Computed values

r²SCAN molecular dynamics gives the recoil ejection of HfF from the surface of monoclinic HfO2(001) after fluorination, with 7.6 bridging F per nm² (one trajectory at a recoil energy of 14.26 eV, collective outward-normal kick to HfF including bridging ligands, 4 Hf-O, 1 Hf-F and 1 F-Hf surface bonds, Hf 1.13 Å below the highest atom, 1.06 nm² cell, 0 K, departing species defined as the kicked atoms and any ligands hanging on them, excluding any that split off) (remark: may be off, as the trajectory didn't conserve energy well) an E_⊥ of the departing fragment at 184.87 fs of 1.05 eV and an E_⊥ of the departing fragment at 247.78 fs of 0.56 eV.